Simulation summary

SiMe3(NMe2) adsorbed on bare RuO2(110), coverage 0.85 per nm², reacted: split into SiC3H9 (on O) and C2H6N (on Ru), 1 Si-N bond opened by vdW-DF2 (remark: the same calculation in r2SCAN+rVV10 missed its lab check; other products may be lower) → energy change on reactive adsorption of the gas-phase molecule (negative if exothermic) -2.82 eV
cubic Al (aluminum) in #225, Sn_Al by PBEsol (remark: this method missed its lab check) → hydrostatic strain-induced shift in formation energy at ΔV/V = -1.5% 87 meV, hydrostatic strain-induced shift in formation energy at ΔV/V = +1.5% -84 meV, ΔEf at -2% biaxial strain in the (111) plane 131 meV, ΔEf at +2% biaxial strain in the (111) plane -124 meV, change in defect formation energy at -1% strain under uniaxial stress along [100] 17 meV, change in defect formation energy at +1% strain under uniaxial stress along [100] -17 meV
conversion of adsorbed CH₃C(CH)O and adsorbed oxygen into adsorbed CH₃C(C)O and adsorbed OH on Cu(111) by optB88-vdW//rev-vdW-DF2 (remark: the same calculation in rev-vdW-DF2 missed its lab check) → activation barrier with respect to the separately adsorbed reactants 1.28 eV
Ge(100)-(2×1), with one F on each dimer atom, etch step (*Ge)2GeF2 + HF(g) → (*Ge)GeF3 + *GeH (HF breaking the Ge-Ge back bond; once the site has reacted with 1 F2), 1.28 nm² cell by r²SCAN+rVV10 → Δμz per cell (TS − initial surface, z pointing out of the surface) 0.21 e Å, charge q on the reacting F at the TS geometry by Hirshfeld partitioning -0.09 e, charge q on the reacting H at the TS geometry by Hirshfeld partitioning 0.18 e, μ⊥(products adsorbed) − μ⊥(initial surface) per cell, positive toward the vacuum -0.04 e Å